Cs3BAs2 (space group C2/c), (110) surface, 20.2 Å film by DFT-HSE06 => calculated energy band gap 1.72 eV [measured: bulk Cs3BAs2 (monoclinic): band gap = 1.8 eV (single crystal)]
BeCdSe$_{2}$ (beryllium cadmium selenide) (space group No. 31), (100) slab, 7.8 Å film by DFT-r2SCAN => calculated energy band gap 2.67 eV
K$_{4}$OBr$_{2}$(100) slab (space group No. 139), 5.1 Å film by HSEsol+SOC => calculated energy band gap 2.32 eV
Ca$_{4}$MgTe$_{3}$S$_{2}$ (space group No. 44) by DFT (LDA) => calculated energy band gap 1.60 eV
Mn-Pt-Cu compound MnPt$_{3}$Cu (space group No. 63) by HSE12s (remark: not the ground state) => calculated energy band gap 0.00 eV
InAlS3 (space group C2/m) by GW (G₀W₀@PBEsol) => calculated energy band gap 2.72 eV
Ce-Y-In compound CeY$_{2}$In$_{3}$ (space group No. 123) by DFT-HSE06 => calculated energy band gap 0.00 eV
LiHTe (space group No. 26) by r²SCAN+D4 => calculated energy band gap 2.24 eV
W-Zn-Al compound WZnAl$_{2}$ (space group No. 119) by DFT-HSE06 => calculated energy band gap 0.00 eV
TiNbGe (titanium niobium germanide) (space group No. 129) by HISS => calculated energy band gap 0.00 eV
Mg$_{2}$NiO$_{3}$ (magnesium nickel oxide) (space group No. 164), (11-20) slab, 8.9 Å film by DFT-HSE06 => calculated energy band gap 2.78 eV
Sc$_{2}$SbSe (space group No. 166) by EV93 => calculated energy band gap 0.00 eV
orthorhombic PdSn by DFT-HSE06 => calculated energy band gap 0.00 eV [measured: band gap = 0 eV (B31, a metal, no gap)]
ordered NbW$_{0.5}$Mo$_{0.5}$, (110)-oriented slab, about 9 Å thick, with Ta for the outermost Mo by DFT (LDA) => calculated energy band gap 0.00 eV
Sr$_{2}$CdO$_{3}$ (strontium cadmium oxide) (space group No. 164), (10-10) slab, 12.3 Å film by DFT-HSE06 => calculated energy band gap 2.63 eV
Mn-Fe-Co-Pt compound MnFe$_{2}$CoPt$_{2}$ (space group No. 99) by DFT-r2SCAN => calculated energy band gap 0.00 eV
Y$_{2}$NbVSe$_{8}$ (yttrium niobium vanadium selenide) (space group No. 82) by TM => calculated energy band gap 0.34 eV
Sc$_{4}$CBi$_{2}$ (space group No. 139) by N12 => calculated energy band gap 0.00 eV
Ba-Mg-Ag-Ga compound BaMg$_{2}$Ag$_{2}$Ga$_{2}$ (space group No. 166), (10-11) slab, 7.8 Å film by DFT-HSE06 => calculated energy band gap 0.00 eV
Ta-Nb-Mo compound TaNb$_{2}$Mo$_{3}$ (space group No. 51), (100) slab, 9.1 Å film by HSE12s+SOC => calculated energy band gap 0.00 eV
Fe2GeO5 (space group Cmcm), (010) surface, 9.8 Å film by HSE12s (remark: doubtful) => calculated energy band gap 2.63 eV
Ni3Ag3Al2 (space group Pmm2) by DFT-HSE06 => calculated energy band gap 0.00 eV
Cd$_{2}$HgSeTe$_{2}$(010) slab (space group No. 36), 3.9 Å film by HSE12 => calculated energy band gap 2.50 eV
Fe-Al-Cd compound FeAl$_{2}$Cd$_{4}$ (space group No. 12) by PBEsol+DMFT => calculated energy band gap 0.00 eV
antimony monophosphide (space group No. 160), two-dimensional crystal, 2 layers by TPSS => calculated energy band gap 0.00 eV
ScNbCo$_{2}$Sb$_{2}$ (scandium niobium cobalt antimonide) (space group No. 31), (010) slab, 8.4 Å film by SOGGA (remark: doubtful: the gap is so narrow that the bands may be crossed or inverted) => calculated energy band gap 0.13 eV
In$_{2}$SnSe (indium tin selenide) (space group No. 122), (110) slab, 4.5 Å film by WC => calculated energy band gap 1.13 eV
Ti-Ag-Al compound TiAgAl$_{2}$ (space group No. 119), (100) slab, 9.7 Å film by DFT-r2SCAN => calculated energy band gap 0.00 eV
NaRhS$_{2}$ (sodium rhodium sulfide) (space group No. 164) by HSE12s => calculated energy band gap 2.36 eV
Ti-Mn-In compound Ti$_{2}$MnIn (space group No. 123), (110) slab, 8.5 Å film by DFT-r2SCAN => calculated energy band gap 0.00 eV
LiTl$_{2}$TiCl$_{6}$ (lithium thallium titanium chloride) (space group No. 164), (10-10) slab, 5.9 Å film by DFT-HSE06 => calculated energy band gap 2.75 eV
La2Cu2GeSn (space group P-6m2), (11-20) surface, 4.4 Å film by DFT-HSE06 (remark: doubtful) => calculated energy band gap 0.53 eV